Calculated properties

formula & system & functional & remark & result \\
\hline
SiI2OH–MoSi2(110) adsorption system (tetragonal substrate, molybdenum/silicon surface termination) & - & rev-vdW-DF2 & - & smallest bond length between Si of the adsorbate and Mo of the surface 2.45 angstrom; shortest Si_ads–Si_surf distance 2.87 angstrom; smallest bond length between I of the adsorbate and Mo of the surface 2.87 angstrom; O–H bond length in the adsorbate 0.97 angstrom; O–Si bond length in the adsorbate 1.65 angstrom; max. Si-I bond length (adsorbate) 2.92 angstrom \\
SiH3SiH2 on the (110) surface of molybdenum precovered with 2.9 (CH3)3CN species per nm² & 1.75 nm² surface supercell & rev-vdW-DF2 & an adsorbed state may be short-lived & smallest bond length between Si of the adsorbate and Mo of the surface 2.49 angstrom; smallest bond length between H of the adsorbate and Mo of the surface 1.84 angstrom; max. Si-H bond length (adsorbate) 1.73 angstrom; d_Si–Si of the adsorbed species 2.37 angstrom \\
SiH2Cl adsorbed on Si-terminated Mo3Si(110) & - & rev-vdW-DF2 & - & smallest bond length between Si of the adsorbate and Mo of the surface 2.51 angstrom; shortest Si_ads–Si_surf distance 2.73 angstrom; smallest bond length between H of the adsorbate and Mo of the surface 1.85 angstrom; max. Si-H bond length (adsorbate) 1.69 angstrom; Si–Cl bond length in the adsorbate 2.15 angstrom \\